First-principles data

Task: estimate the hybrid DFT (HSE06) result for Pb substituting for W in WAlO4 in C2/m (1 in 8).
Answer: calculated widest gap near the Fermi level 2.230 eV and calculated gap between filled and empty levels 2.230 eV